Calculated properties

PBE gives PbSi3C2Ge2 (space group P3m1, No. 156) (at 4 GPa) a density of states within about 0.2 eV of the Fermi level of 0.209 states/eV per atom.